Task: estimate the N12 result for a neutral P<sub>N</sub> center (site 4 of 5) in Al<sub>5</sub>InN<sub>5</sub>P (space group Cm, No. 8) (36-atom supercell, referenced to the pure elements) (remark: doubtful: it includes the strain energy of another functional's geometry).
Answer: formation energy 2.33 eV